Simulation summary

crystal & case & functional & d$_{TS}$(C–H) of the bond cleaved in the reaction [Å] & lower bound on the saddle-point imaginary frequency [cm-1] \\
\hline
bare Cu(111) & reaction Si(OH)(OtBu)3 → C12H27O4Si* + H* (by C-H scission; Si(OH)(OtBu)3 = tris(tert-butoxy)(hydroxy)silane), 1.48 nm² cell & r2SCAN+rVV10 & 1.75 & 906 \\